Calculated properties

When AgPtF6 (P-1) (at 300 K) is calculated with r²SCAN, the frequency at 50% cumulative lattice thermal conductivity for 100 nm grains is 42 cm^-1 and the frequency at 90% cumulative lattice thermal conductivity for 100 nm grains is 103 cm^-1.
We ran HSE06+SOC on conduction electrons in strontium hafnium oxide (P4/mbm, No. 127) and found that its peak τ-scaled power factor σS²/τ at 300 K is 5.8 ×10¹⁰ W/(m K² s), its peak τ-scaled power factor σS²/τ at 600 K is 19 ×10¹⁰ W/(m K² s) and its peak τ-scaled power factor σS²/τ at 900 K is 38 ×10¹⁰ W/(m K² s).
When Sr<sub>3</sub>SnSe<sub>4</sub> (Pmm2, No. 25) is calculated with r2SCAN+rVV10, the Sr-projected mean phonon frequency is 117 cm^-1, the Sn-projected mean phonon frequency is 78 cm^-1 and the Se-projected mean phonon frequency is 117 cm^-1.
When conduction electrons in MgSc<sub>2</sub>HfS<sub>6</sub> (R3, No. 146) is calculated with HSE06+SOC, the Seebeck coefficient at 300 K and a carrier concentration of 1e+18 cm⁻³ is -631 uV/K, the Seebeck coefficient at 300 K and a carrier concentration of 1e+19 cm⁻³ is -433 uV/K, the Seebeck coefficient at 300 K and a carrier concentration of 1e+20 cm⁻³ is -242 uV/K and the Seebeck coefficient at 300 K and a carrier concentration of 1e+21 cm⁻³ is -94 uV/K.